Computed values

crystal, method, remark, trap's binding energy [eV]
H in Rh doped with 10 ppm Cu under +0.7 GPa at T = 145 °C, GGA-PBE, positive pressure is hydrostatic tension, 0.0545
H in Rh doped with 10000 ppm Ti under +1.5 GPa at T = 150 °C, GGA-PBE, positive pressure is hydrostatic tension, 0.0320